Simulation summary

| compound | symmetry | system | functional | result |
|---|---|---|---|---|
| HfIrCoIn | F-43m | point defect Fe_Co, 1 in every 8 substituted | DFT-PBEsol | density of states within about 0.4 eV of the Fermi level 0.462 states/eV per atom; spin polarisation near the Fermi level 29.18 %; net spin moment of the cell 7.104 μB; largest spin moment on one atom 1.032 μB |
| V2Pt3 | I4/mmm | point defect Ir_Pt (next to 8 Pt and 4 V), 1 in every 15 substituted | vdW-DF3-opt1 | density of states within about 0.4 eV of the Fermi level 0.820 states/eV per atom |
| Ta3Mo2Rh | P4/mmm | point defect Cr_Mo, 1 in every 8 substituted | DFT-PBEsol | density of states within about 0.4 eV of the Fermi level 0.661 states/eV per atom |
| Sr2Ag4Zn3In | P-4m2 | neutral Zn vacancy (4-fold site), 30-atom cell | hybrid DFT (HSE06) | density of states within about 0.4 eV of the Fermi level 0.401 states/eV per atom |
| Sr2Cu3ZnSn4 | P-4m2 | neutral point defect Zn_Sn (site 3 of 3), supercell of 30 atoms | HSEsol | density of states within about 0.4 eV of the Fermi level 0.322 states/eV per atom |
| rock-salt TiN | - | - | DFT (r2SCAN) | density of states within about 0.4 eV of the Fermi level 0.412 states/eV per atom |
| Y2ScGa9 | P4/mmm | neutral point defect V_Y, supercell of 48 atoms | DFT-PBEsol | density of states within about 0.4 eV of the Fermi level 0.390 states/eV per atom |
| ZrMoZn4 | F-43m | point defect Mn_Mo, 1 in every 4 substituted | AM05 | density of states within about 0.4 eV of the Fermi level 0.595 states/eV per atom; spin polarisation near the Fermi level -14.26 %; largest spin moment on one atom 3.229 μB |
| RuPt14Pd | P4/mmm | neutral Ru-on-Pt antisite (site 2 of 5), 32-atom cell | DFT-PBEsol | density of states within about 0.4 eV of the Fermi level 1.473 states/eV per atom |
| Ca2MnTaO6 | P21/m | neutral Ta vacancy, 40-atom cell | DFT-PBEsol | density of states within about 0.4 eV of the Fermi level 0.149 states/eV per atom; spin polarisation near the Fermi level 99.61 %; net spin moment of the cell 11 μB; largest spin moment on one atom 2.504 μB |
| MgHfRhGa | F-43m | Zn substituting for Ga, 1 in 8 | DFT (r2SCAN) | density of states within about 0.4 eV of the Fermi level 0.443 states/eV per atom |
| SrMgZn | P-6m2 | point defect Cd_Zn, 1 in every 12 substituted | rev-vdW-DF2 | density of states within about 0.4 eV of the Fermi level 0.761 states/eV per atom |